First-principles data

formula; symmetry; theory; remark; net magnetization [Bohr magnetons per atom]
GaTeBr; Pnnm; r2SCAN+rVV10; -; 0.0
Tm₂ZnGa₃; P3m1, no. 156; r2SCAN meta-GGA; 4f moments left out; 0.0
Th₂RuZn; Fm3̄m, no. 225; r2SCAN meta-GGA; -; 0.0
CaPdBr₆; R3̄, no. 148; rev-vdW-DF2; -; 0.0